Simulation summary

Within r²SCAN, LiGaGeO4 [P4122] is found to have a shear modulus μ of 93 GPa and an E of 237 GPa.
Ag3In8Ga [I4/mmm] was studied in r²SCAN, where its shear modulus μ equals 15 GPa and its E equals 42 GPa.
KHg [P-1] was studied in r²SCAN, where its shear modulus μ equals 5 GPa and its E equals 12 GPa.
Ag4Cd4Ga3AlTe6Se6 [P2] was studied in r²SCAN, where its shear modulus μ equals 16 GPa and its E equals 44 GPa.
Within r²SCAN, NbMo2Al [P4122] is found to have a shear modulus μ of 110 GPa and an E of 281 GPa.
Within r²SCAN+U, SrCaV4O8 [C2] is found to have a shear modulus μ of 101 GPa and an E of 255 GPa.
diopside (CaMgSi2O6) [C2/c] was studied in r²SCAN, where its shear modulus μ equals 74 GPa and its E equals 182 GPa. When it is measured, the shear modulus is 67 GPa (pyroxene, 300 K) and the Young's modulus is 165 GPa (diopside, polycrystal, quasi-isotropic average).
HfAs [R3m] was studied in r²SCAN+rVV10, where its shear modulus μ equals 76 GPa and its E equals 193 GPa.
DyNiCuSi2 [P4/nmm] was studied in r²SCAN, where its shear modulus μ equals 77 GPa and its E equals 194 GPa.
CaFeN [P4/mmm] was studied in r²SCAN, where its shear modulus μ equals 61 GPa and its E equals 151 GPa.
Within r²SCAN, RuVO4 [P-421m] is found to have a shear modulus μ of 98 GPa and an E of 261 GPa.
Cs2Cd3Te4 [Pnma] was studied in r²SCAN+rVV10, where its shear modulus μ equals 9 GPa and its E equals 23 GPa.